Calculated properties

DFT (PBEsol) predicts that SrLi$_{2}$GeS$_{2}$Se$_{2}$ in C2, No. 5 has a lowest Γ-point phonon frequency excluding acoustic modes (imaginary reported as negative) of 81.16 cm⁻¹.
hybrid DFT (HSE06) gives Ca2ZnGa in Fm-3m a computed energy band gap of 0.0 eV.